NaAuIn2 in Cmcm, orthorhombic (r2SCAN structure, axes a < c < b) was studied in r2SCAN + Boltzmann transport with a constant mean free path (remark: this method missed its lab check; the mean Hall coefficient's sign depends on the scattering that is assumed; the bands' parts of the mean Hall coefficient nearly cancel, so unequal scattering could change even its sign), where its ordinary weak-field Hall coefficient at 295 K (negative if electron-like) (field along a) equals -1.73 ×10⁻¹⁰ m³/C, its ordinary weak-field Hall coefficient at 295 K (negative if electron-like) (field along b) equals 1.39 ×10⁻¹⁰ m³/C, its ordinary weak-field Hall coefficient at 295 K (negative if electron-like) (field along c) equals 1.61 ×10⁻¹⁰ m³/C and its ordinary weak-field Hall coefficient at 295 K (negative if electron-like) (averaged over directions) equals 0.423 ×10⁻¹⁰ m³/C.
MoSi2-type Au2Al (r2SCAN structure) was studied in r2SCAN + Boltzmann transport with a constant relaxation time (remark: this method missed its lab check on Hall coefficients for a constant mean free path; the lattice has imaginary phonons at 295 K in one or more functionals), where its ordinary weak-field Hall coefficient at 295 K (negative if electron-like) (field along a) equals 0.634 ×10⁻¹⁰ m³/C, its ordinary weak-field Hall coefficient at 295 K (negative if electron-like) (field along c) equals 0.344 ×10⁻¹⁰ m³/C and its ordinary weak-field Hall coefficient at 295 K (negative if electron-like) (averaged over directions) equals 0.537 ×10⁻¹⁰ m³/C.
Lu5Ir2 in C2/c, monoclinic (r2SCAN structure, axes b < c < a) was studied in LAK + Boltzmann transport with a constant mean free path (remark: the same calculation in r2SCAN missed its lab check), where its ordinary weak-field Hall coefficient at 295 K (negative if electron-like) (averaged over directions) equals -6.73 ×10⁻¹⁰ m³/C.
tetragonal SrSi2 (r2SCAN structure) was studied in r2SCAN + Boltzmann transport with a constant relaxation time (remark: this method missed its lab check on Hall coefficients for a constant mean free path; a component's sign depends on the scattering that is assumed), where its ordinary weak-field Hall coefficient at 295 K (negative if electron-like) (field along a) equals 3.64 ×10⁻¹⁰ m³/C, its ordinary weak-field Hall coefficient at 295 K (negative if electron-like) (field along c) equals 0.253 ×10⁻¹⁰ m³/C and its ordinary weak-field Hall coefficient at 295 K (negative if electron-like) (averaged over directions) equals 2.51 ×10⁻¹⁰ m³/C.
Within PBEsol + Boltzmann transport with a constant relaxation time, RhSn in P2_13, cubic (r2SCAN structure) (remark: the same calculation in r2SCAN missed its lab check on Hall coefficients for a constant mean free path; the mean Hall coefficient's sign depends on the scattering that is assumed) is found to have an ordinary weak-field Hall coefficient at 295 K (negative if electron-like) of 12.7 ×10⁻¹⁰ m³/C.
tetragonal LaC2 (r2SCAN structure) was studied in PBEsol + Boltzmann transport with a constant mean free path (remark: the same calculation in r2SCAN missed its lab check), where its ordinary weak-field Hall coefficient at 295 K (negative if electron-like) (field along a) equals -2.71 ×10⁻¹⁰ m³/C, its ordinary weak-field Hall coefficient at 295 K (negative if electron-like) (field along c) equals -2.84 ×10⁻¹⁰ m³/C and its ordinary weak-field Hall coefficient at 295 K (negative if electron-like) (averaged over directions) equals -2.76 ×10⁻¹⁰ m³/C.
SrAu3Ge in P4/nmm, tetragonal (r2SCAN structure) was studied in PBEsol + Boltzmann transport with a constant relaxation time (remark: the same calculation in r2SCAN missed its lab check on Hall coefficients for a constant mean free path), where its ordinary weak-field Hall coefficient at 295 K (negative if electron-like) (field along a) equals -1.87 ×10⁻¹⁰ m³/C, its ordinary weak-field Hall coefficient at 295 K (negative if electron-like) (field along c) equals -2.32 ×10⁻¹⁰ m³/C and its ordinary weak-field Hall coefficient at 295 K (negative if electron-like) (averaged over directions) equals -2.02 ×10⁻¹⁰ m³/C.
Ca2Ir2Si in C2/c, monoclinic (r2SCAN structure, axes b < c < a) was studied in PBEsol + Boltzmann transport with a constant mean free path (remark: the same calculation in r2SCAN missed its lab check; so anisotropic that a polycrystal's value can lie far from the mean), where its ordinary weak-field Hall coefficient at 295 K (negative if electron-like) (averaged over directions) equals 5.23 ×10⁻¹⁰ m³/C.
La5Pb3P in P6_3/mcm, hexagonal (r2SCAN structure) was studied in r2SCAN + Boltzmann transport with a constant mean free path (remark: this method missed its lab check; its Fermi surface is small, so slight doping could change this greatly; the mean Hall coefficient's sign depends on the scattering that is assumed; the bands' parts of the mean Hall coefficient nearly cancel, so unequal scattering could change even its sign), where its ordinary weak-field Hall coefficient at 295 K (negative if electron-like) (field along a) equals 72.9 ×10⁻¹⁰ m³/C, its ordinary weak-field Hall coefficient at 295 K (negative if electron-like) (field along c) equals -267 ×10⁻¹⁰ m³/C and its ordinary weak-field Hall coefficient at 295 K (negative if electron-like) (averaged over directions) equals -40.2 ×10⁻¹⁰ m³/C.
Within r2SCAN + Boltzmann transport with a constant mean free path, CaCdSn in P-62m, hexagonal (r2SCAN structure) (remark: this method missed its lab check; the mean Hall coefficient's sign depends on the scattering that is assumed) is found to have an ordinary weak-field Hall coefficient at 295 K (negative if electron-like) (field along a) of -50.9 ×10⁻¹⁰ m³/C, an ordinary weak-field Hall coefficient at 295 K (negative if electron-like) (field along c) of -53.3 ×10⁻¹⁰ m³/C and an ordinary weak-field Hall coefficient at 295 K (negative if electron-like) (averaged over directions) of -51.7 ×10⁻¹⁰ m³/C.
Ca5Au2 in C2/c (r2SCAN structure, axes b < c < a) was studied in PBEsol + Boltzmann transport with a constant mean free path (remark: the same calculation in r2SCAN missed its lab check; the mean Hall coefficient's sign depends on the scattering that is assumed), where its ordinary weak-field Hall coefficient at 295 K (negative if electron-like) (averaged over directions) equals 1.59 ×10⁻¹⁰ m³/C.
HfAs2 in Pnma, orthorhombic (r2SCAN structure, axes b < a < c) was studied in r2SCAN + spin-orbit coupling + Boltzmann transport with a constant relaxation time (remark: the same calculation in r2SCAN missed its lab check on Hall coefficients for a constant mean free path; a component's sign depends on the scattering that is assumed; so anisotropic that a polycrystal's value can lie far from the mean), where its ordinary weak-field Hall coefficient at 295 K (negative if electron-like) (field along a) equals 97.1 ×10⁻¹⁰ m³/C, its ordinary weak-field Hall coefficient at 295 K (negative if electron-like) (field along b) equals 2.15 ×10⁻¹⁰ m³/C, its ordinary weak-field Hall coefficient at 295 K (negative if electron-like) (field along c) equals 40.8 ×10⁻¹⁰ m³/C and its ordinary weak-field Hall coefficient at 295 K (negative if electron-like) (averaged over directions) equals 46.7 ×10⁻¹⁰ m³/C.
Within HSE06 + Boltzmann transport with a constant relaxation time, V3Zn2N in P4_132, cubic (r2SCAN structure) (remark: the same calculation in r2SCAN missed its lab check on Hall coefficients for a constant mean free path; this method found a gap on its coarse mesh, which may be false) is found to have an ordinary weak-field Hall coefficient at 295 K (negative if electron-like) of -30.6 ×10⁻¹⁰ m³/C.
Au2Pb in Fd-3m (r2SCAN structure) was studied in PBEsol + Boltzmann transport with a constant mean free path (remark: the same calculation in r2SCAN missed its lab check), where its ordinary weak-field Hall coefficient at 295 K (negative if electron-like) equals -22.0 ×10⁻¹⁰ m³/C.
TaIr in Pmma (r2SCAN structure, axes b < c < a) was studied in LAK + Boltzmann transport with a constant mean free path (remark: the same calculation in r2SCAN missed its lab check; a component's sign depends on the scattering that is assumed), where its ordinary weak-field Hall coefficient at 295 K (negative if electron-like) (field along a) equals -0.263 ×10⁻¹⁰ m³/C, its ordinary weak-field Hall coefficient at 295 K (negative if electron-like) (field along b) equals 0.325 ×10⁻¹⁰ m³/C, its ordinary weak-field Hall coefficient at 295 K (negative if electron-like) (field along c) equals 0.587 ×10⁻¹⁰ m³/C and its ordinary weak-field Hall coefficient at 295 K (negative if electron-like) (averaged over directions) equals 0.216 ×10⁻¹⁰ m³/C.
BaCu8P4 in I4/m, tetragonal (r2SCAN structure) was studied in r2SCAN + Boltzmann transport with a constant relaxation time (remark: this method missed its lab check on Hall coefficients for a constant mean free path; so anisotropic that a polycrystal's value can lie far from the mean), where its ordinary weak-field Hall coefficient at 295 K (negative if electron-like) (field along a) equals 3.06 ×10⁻¹⁰ m³/C, its ordinary weak-field Hall coefficient at 295 K (negative if electron-like) (field along c) equals 9.44 ×10⁻¹⁰ m³/C and its ordinary weak-field Hall coefficient at 295 K (negative if electron-like) (averaged over directions) equals 5.18 ×10⁻¹⁰ m³/C.
Within HSE06 + Boltzmann transport with a constant relaxation time, Cu4Al in P2_13, cubic (r2SCAN structure) (remark: the same calculation in r2SCAN missed its lab check on Hall coefficients for a constant mean free path; the mean Hall coefficient's sign depends on the scattering that is assumed) is found to have an ordinary weak-field Hall coefficient at 295 K (negative if electron-like) of -1.57 ×10⁻¹⁰ m³/C.
MoNiP8 in P-31c, trigonal (r2SCAN structure) was studied in LAK + Boltzmann transport with a constant relaxation time (remark: the same calculation in r2SCAN missed its lab check on Hall coefficients for a constant mean free path; the mean Hall coefficient's sign depends on the scattering that is assumed), where its ordinary weak-field Hall coefficient at 295 K (negative if electron-like) (field along a) equals -40.9 ×10⁻¹⁰ m³/C, its ordinary weak-field Hall coefficient at 295 K (negative if electron-like) (field along c) equals -17.3 ×10⁻¹⁰ m³/C and its ordinary weak-field Hall coefficient at 295 K (negative if electron-like) (averaged over directions) equals -33.0 ×10⁻¹⁰ m³/C.
Within PBEsol + Boltzmann transport with a constant mean free path, BaBi3 in Pm-3m, cubic (r2SCAN structure) (remark: the same calculation in r2SCAN missed its lab check; without dispersion, so weakly bound layers or chains may lie too far apart; the lattice has imaginary phonons at 295 K in one or more functionals) is found to have an ordinary weak-field Hall coefficient at 295 K (negative if electron-like) of 1.53 ×10⁻¹⁰ m³/C.
Cs5Cd2Tl11 in Amm2, orthorhombic (r2SCAN structure, axes a < c < b) was studied in PBEsol + Boltzmann transport with a constant relaxation time (remark: the same calculation in r2SCAN missed its lab check on Hall coefficients for a constant mean free path; so anisotropic that a polycrystal's value can lie far from the mean), where its ordinary weak-field Hall coefficient at 295 K (negative if electron-like) (field along a) equals 13.9 ×10⁻¹⁰ m³/C, its ordinary weak-field Hall coefficient at 295 K (negative if electron-like) (field along b) equals 21.9 ×10⁻¹⁰ m³/C, its ordinary weak-field Hall coefficient at 295 K (negative if electron-like) (field along c) equals 14.1 ×10⁻¹⁰ m³/C and its ordinary weak-field Hall coefficient at 295 K (negative if electron-like) (averaged over directions) equals 16.6 ×10⁻¹⁰ m³/C.
Within PBEsol + Boltzmann transport with electron-phonon scattering, D022 Al3Nb in I4/mmm (remark: the same calculation in r2SCAN missed its lab check on Hall coefficients for a constant mean free path; the functionals disagree on the Hall coefficient's sign) is found to have an ordinary weak-field Hall coefficient at 295 K (negative if electron-like) (field along a) of -41.8 ×10⁻¹⁰ m³/C, an ordinary weak-field Hall coefficient at 295 K (negative if electron-like) (field along c) of 106 ×10⁻¹⁰ m³/C and an ordinary weak-field Hall coefficient at 295 K (negative if electron-like) (averaged over directions) of 7.50 ×10⁻¹⁰ m³/C.
Within HSE06 + Boltzmann transport with a constant mean free path, Os in P6_3/mmc, hexagonal (r2SCAN structure) (remark: the same calculation in r2SCAN missed its lab check; the mean Hall coefficient's sign depends on the scattering that is assumed) is found to have an ordinary weak-field Hall coefficient at 295 K (negative if electron-like) (field along a) of 0.120 ×10⁻¹⁰ m³/C, an ordinary weak-field Hall coefficient at 295 K (negative if electron-like) (field along c) of -0.518 ×10⁻¹⁰ m³/C and an ordinary weak-field Hall coefficient at 295 K (negative if electron-like) (averaged over directions) of -0.093 ×10⁻¹⁰ m³/C.
LiTi3S6 in P-3m1, trigonal (r2SCAN structure) was studied in PBEsol + Boltzmann transport with a constant mean free path (remark: the same calculation in r2SCAN missed its lab check; without dispersion, so weakly bound layers or chains may lie too far apart; so anisotropic that a polycrystal's value can lie far from the mean; numerically unsure, as it hardly conducts in one direction), where its ordinary weak-field Hall coefficient at 295 K (negative if electron-like) (field along a) equals -7.81 ×10⁻¹⁰ m³/C, its ordinary weak-field Hall coefficient at 295 K (negative if electron-like) (field along c) equals -8.59 ×10⁻¹⁰ m³/C and its ordinary weak-field Hall coefficient at 295 K (negative if electron-like) (averaged over directions) equals -8.07 ×10⁻¹⁰ m³/C.
K2Cu5Te5 in Cmcm, orthorhombic (r2SCAN structure, axes a < b < c) was studied in r2SCAN + Boltzmann transport with a constant mean free path (remark: this method missed its lab check; without dispersion, so weakly bound layers or chains may lie too far apart; a component's sign depends on the scattering that is assumed; may not be converged; so anisotropic that a polycrystal's value can lie far from the mean; numerically unsure, as it hardly conducts in one direction), where its ordinary weak-field Hall coefficient at 295 K (negative if electron-like) (field along a) equals -503 ×10⁻¹⁰ m³/C, its ordinary weak-field Hall coefficient at 295 K (negative if electron-like) (field along b) equals 23.9 ×10⁻¹⁰ m³/C, its ordinary weak-field Hall coefficient at 295 K (negative if electron-like) (field along c) equals 0.701 ×10⁻¹⁰ m³/C and its ordinary weak-field Hall coefficient at 295 K (negative if electron-like) (averaged over directions) equals -159 ×10⁻¹⁰ m³/C.